First-principles data

compound; space group; method; net magnetization [μ_B/atom]
cerium fluorosulfide; P4/nmm, No. 129; DFT-r2SCAN; 0.33
Au2RuF8; P-1; r2SCAN+rVV10; 0.00
cubic Cu3B7O13Br; -; DFT-r2SCAN; 0.00
Th2Fe2In; Cmmm; DFT-r2SCAN; 0.00